r2SCAN+rVV10 predicts that Ni2Se3 in R-3m (on the lattice of Pd2Se3) has a density of states N(E) averaged over approximately E$_{F}$ ± 0.2 eV of 0.698 states/eV per atom.
PET-MAD-S 1.6 (machine-learned potential) predicts that CdMg$_{2}$S$_{4}$Sn in C2/m (remark: without LO-TO splitting) has a maximum zone-center phonon frequency (no LO-TO splitting) of 280 cm⁻¹.
PET-OMAD-S (machine-learned potential) predicts that As$_{2}$S$_{2}$Sb$_{4}$Se in P$\bar{1}$ (P-1 order) has a bulk modulus K of 20 GPa.
r²SCAN gives Al$_{3}$Au$_{5}$ in Cmmm a volume per atom of 16.4 Å³/atom.
SOGGA11 gives Cd6S2SeTe3 in P3m1 (-2.4% biaxial strain in the (10-10) plane) a calculated band gap of 1.08 eV.
HSEsol gives FeSbO4 in I41md (spins alternating (001) planes) a calculated band gap of 2.64 eV.
r²SCAN gives CuAgAl2S3Te in Pm a directional harmonic mean hole mass ⟨1/m$_{h}$*⟩⁻¹ of 0.724 m_e and a total energy with respect to the P1 configuration with 67% unlike-atom pairs of 72.20 meV per atom.
PET-OMat-S (machine-learned potential) gives YAgSi in P63/mmc a frequency of the lowest Γ-point optical mode (negative values denote imaginary frequencies) of -102.8 cm⁻¹.
HISS+SOC gives Cu$_{3}$IrTa$_{4}$ in Pmmm (+0.75% uniaxial strain along [010]) a calculated band gap of 0.00 eV.
HSE12s predicts that InSSbSe$_{2}$ in P3m1 has a calculated band gap of 0.84 eV.
PET-OMat-S (machine-learned potential) predicts that Pd6Cu2Zn in Fmmm has a frequency of the lowest Γ-point optical mode (negative values denote imaginary frequencies) of 97.25 cm⁻¹.
GGA-PBEsol gives HfO$_{2}$ in Pmn2$_{1}$ (+2.25% shear strain between [100] and [010]) (remark: doubtful) a directional harmonic mean hole mass ⟨1/m$_{h}$*⟩⁻¹ of 3.338 m_e.
EAM (force field) predicts that CoCu$_{6}$Pt in P$\bar{6}$m2 (on the lattice of CoPtNi6) has a stiffness matrix element C44 of 60.63 GPa, a Poisson's ratio ν$_{H}$ in the Hill approximation of 0.335, a longitudinal sound speed in the polycrystalline material of 4.961 km s⁻¹, a polycrystalline shear wave velocity of 2.471 km s⁻¹ and a Debye temperature from elastic constants of 369.6 K.
PET-MAD-S 1.6 (machine-learned potential) predicts that Cd2Cu2PAs in P-6m2 has a frequency of the lowest Γ-point optical mode (negative values denote imaginary frequencies) of -58.18 cm⁻¹.
LDA gives K$_{2}$MgSe$_{3}$SiTe in Cm (remark: doubtful: it includes the strain energy of another functional's geometry) a formation energy per atom of -1.01 eV/atom.
SCAN predicts that HgPdY in P$\bar{6}$2m has a calculated band gap of 0.00 eV.